First-principles data

Formula	Symmetry	Theory	Result
Pd3ZnB	Cmmm	r2SCAN	average Bader volume of Pd 16.5 Å^3; average Bader volume of Zn 12.5 Å^3; average Bader volume of B 6.3 Å^3
Pt5GaSb	P4/mmm	r2SCAN	average Bader volume of Pt 18.1 Å^3; average Bader volume of Ga 10.3 Å^3; average Bader volume of Sb 16.8 Å^3
Ba2In2O5 (barium indium oxide)	C2/c, No. 15	r2SCAN	average Bader volume of Ba 23.6 Å^3; average Bader volume of In 13.6 Å^3; average Bader volume of O 14.9 Å^3
Pd-Au-Al compound Pd4AuAl	Cmmm, No. 65	r2SCAN	average Bader volume of Pd 16.4 Å^3; average Bader volume of Au 18.1 Å^3; average Bader volume of Al 7.0 Å^3
Nb-Cu-Sn compound NbCuSn	Pnma, No. 62	r2SCAN	average Bader volume of Nb 16.7 Å^3; average Bader volume of Cu 14.4 Å^3; average Bader volume of Sn 20.2 Å^3
ScO (scandium(II) oxide)	R-3m, No. 166	r2SCAN	average Bader volume of Sc 14.3 Å^3; average Bader volume of O 14.2 Å^3
barium aluminum germanide Ba2Al2Ge3	C2/m, No. 12	r2SCAN	average Bader volume of Ba 28.8 Å^3; average Bader volume of Al 11.7 Å^3; average Bader volume of Ge 37.6 Å^3
Ta-Mo-Pd compound Ta5Mo4Pd	P4/mmm, No. 123	r2SCAN	average Bader volume of Ta 15.4 Å^3; average Bader volume of Mo 17.7 Å^3; average Bader volume of Pd 19.1 Å^3
Nb3AsN	Cmcm, No. 63	r2SCAN	average Bader volume of Nb 14.3 Å^3; average Bader volume of As 19.7 Å^3; average Bader volume of N 10.1 Å^3
Ca-In-Sn compound Ca4InSn3	Pmm2, No. 25	r2SCAN	average Bader volume of Ca 16.3 Å^3; average Bader volume of In 43.5 Å^3; average Bader volume of Sn 45.3 Å^3
K2TlBi	Pbcm	r2SCAN+rVV10	average Bader volume of K 24.5 Å^3; average Bader volume of Tl 42.3 Å^3; average Bader volume of Bi 58.8 Å^3
Rh-Ir-Cu-Sn compound RhIrCuSn	F-43m, No. 216	r2SCAN	average Bader volume of Rh 15.9 Å^3; average Bader volume of Ir 18.6 Å^3; average Bader volume of Cu 10.6 Å^3; average Bader volume of Sn 13.7 Å^3
TlPbTeI	R3m, No. 160	r2SCAN+rVV10	average Bader volume of Tl 34.1 Å^3; average Bader volume of Pb 28.4 Å^3; average Bader volume of Te 42.7 Å^3; average Bader volume of I 47.0 Å^3
strontium calcium tin telluride SrCa2Sn3Te6	C2/m, No. 12	r2SCAN+rVV10	average Bader volume of Sr 20.2 Å^3; average Bader volume of Ca 15.2 Å^3; average Bader volume of Sn 25.8 Å^3; average Bader volume of Te 45.1 Å^3
Nb-Ga-Al compound NbGa2Al	I4/mmm, No. 139	r2SCAN	average Bader volume of Nb 17.9 Å^3; average Bader volume of Ga 16.4 Å^3; average Bader volume of Al 11.5 Å^3
RuIrF6	R-3	r2SCAN	average Bader volume of Ru 12.1 Å^3; average Bader volume of Ir 13.6 Å^3; average Bader volume of F 12.0 Å^3
nickel tin arsenide NiSnAs	Pmn2_1, No. 31	r2SCAN	average Bader volume of Ni 13.3 Å^3; average Bader volume of Sn 21.1 Å^3; average Bader volume of As 20.3 Å^3
potassium strontium titanium arsenide K4Sr2TiAs4	Cc, No. 9	r2SCAN+rVV10	average Bader volume of K 23.6 Å^3; average Bader volume of Sr 22.0 Å^3; average Bader volume of Ti 11.9 Å^3; average Bader volume of As 47.6 Å^3
C6H6ONBr	P21	r2SCAN+rVV10	average Bader volume of C 9.5 Å^3; average Bader volume of H 5.4 Å^3; average Bader volume of O 16.2 Å^3; average Bader volume of N 15.3 Å^3; average Bader volume of Br 33.6 Å^3
HfCo2B2	I4/mmm	r2SCAN	average Bader volume of Hf 11.4 Å^3; average Bader volume of Co 10.4 Å^3; average Bader volume of B 8.9 Å^3
La-Mg-Pt-Al compound LaMgPtAl	Amm2, No. 38	r2SCAN	average Bader volume of La 24.2 Å^3; average Bader volume of Mg 8.1 Å^3; average Bader volume of Pt 38.0 Å^3; average Bader volume of Al 17.6 Å^3
magnesium manganese iron oxide Mg14MnFeO16	P4/mmm, No. 123	r2SCAN+U	average Bader volume of Mg 4.5 Å^3; average Bader volume of Mn 9.0 Å^3; average Bader volume of Fe 9.0 Å^3; average Bader volume of O 13.9 Å^3
Y2Pt9Al16	Immm	r2SCAN	average Bader volume of Y 16.1 Å^3; average Bader volume of Pt 34.1 Å^3; average Bader volume of Al 6.7 Å^3
Ga3BN4	Cm	r2SCAN	average Bader volume of Ga 8.8 Å^3; average Bader volume of B 2.4 Å^3; average Bader volume of N 12.6 Å^3